Simulation summary

compound & case & functional & remark & Fermi level above the 4H-SiC VBM at which charge states +2 and +1 have equal formation energy [eV] & energy of the 4H-SiC CBM above the +2/+1 transition level [eV] & E(+2/+1) − EV, with EV of amorphous SiO₂ [eV] & Ec − E(+2/+1), amorphous SiO₂ [eV] \\
\hline
vacancy on the Si site near the SiO₂-on-4H-SiC(11̄00) interface & 4-fold C-coordinated site in 4H-SiC, 1.9 Å away from interface 1 & HSE06 & one site in one model; the defect moves or rebonds away from this site; its rebonding leaves an atom further out short of a bond; this method missed its lab check & 1.08 & 2.05 & 3.24 & 4.24 \\